First-principles data

Pt at the Σ5 (210)[001] symmetric tilt grain boundary in fcc Cu, one solute atom per 0.86 nm² by r2SCAN (remark: not checked against measurements) → E(solute at its as-cleaved free-surface site) − E(solute on a substitutional site in bulk Cu) 0.30 eV
Cl at the coincidence interface of Cu(111) with two sheets of 2H-MoS2, one solute atom per 1.04 nm², matched at 19:12 surface cells, rotated by 6.6°, MoS2 strained by -0.2% and -0.2% by r2SCAN+rVV10 (remark: not checked against measurements; an idealized interface, with no sites tried inside the MoS2) → free-surface segregation energy in copper, solute on the Cu fracture surface, referenced to a bulk substitutional site (negative if bound) -3.86 eV
magnesium at the coherent interface between copper (111) and bilayer hexagonal BN, one solute atom per 0.66 nm², matched at 1:1 surface cells, rotated by 0°, BN strained by 0.7% and 0.7% by r2SCAN+rVV10 (remark: not checked against measurements; an idealized interface, with no sites tried inside the BN; includes a transfer of charge that parted faces wouldn't have) → surface segregation energy E$_{seg}$^surf relative to substitution in bulk Cu, solute on the BN fracture surface (negative if bound) 1.58 eV
La at the coincidence interface of Cu(111) with Ru(0001), one solute atom per 0.72 nm², matched at 13:12 surface cells, rotated by 16.1°, Ru strained by -2.7% and -2.7% by r2SCAN (remark: not checked against measurements; an idealized interface, with no sites tried inside the Ru; the conductor would break within itself first) → surface segregation energy of the solute at the Ru fracture surface relative to a substitutional site in bulk Cu (negative = favorable) -4.34 eV